## amorphous HfO2 with 6.7 OH/nm², tris(methylcyclopentadienyl)yttrium adsorbed on a full inhibitor layer of aniline (bound by aniline + OH* → C6H6N* + H2O; 4.2 per nm²), less one molecule per cell,, slab cell with a surface area of 1.19 nm²
transition-state theory on ωB97M-V//r2SCAN+rVV10 results
remark: not checked against measurements; one patch of a glass that a learned potential made; with estimated vibrations
Arrhenius activation energy of molecular desorption at 250 °C: 1.05 eV
lg(k_des/s⁻¹), molecular desorption, T = 150 °C: 5.7
lg(k_des/s⁻¹), molecular desorption, T = 250 °C: 8.1
lg(k_des/s⁻¹), molecular desorption, T = 350 °C: 9.7